Computed values

1. PbFe2Si2O8 (P-3): r2SCAN+U formation energy from the elements -2.27 eV atom⁻¹
2. CaBeSi (P6₃/mmc): r²SCAN computed electronic band gap 0.00 eV
3. CaCoGe₂ (Cmcm): r²SCAN D_calc 5.59 g/cm^3, formation energy with respect to competing phases 44 meV per atom, cohesive energy 4.06 eV atom⁻¹, density of states at the Fermi level 0.55 per eV per atom
4. LiCaBi (P6₃mc): r2SCAN+rVV10 magnetization M 0.00 Bohr magnetons per atom